HSE06 on r²SCAN geometries run on amorphous InGaZnO4 of low density (5.24 g/cm³), O atom (bonded to 1 Ga and 2 Zn; 1.76 Å from the defect) at interstitial H (charge +1; as a hydroxyl; nearest metals Ga at 2.4 Å, Ga at 2.5 Å, Zn at 2.9 Å, Zn at 3.1 Å and Ga at 3.2 Å) (remark: such values missed their lab check; a learned potential made the glass) finished: ¹⁷O NMR quadrupolar coupling parameter C_Q = 3.35 MHz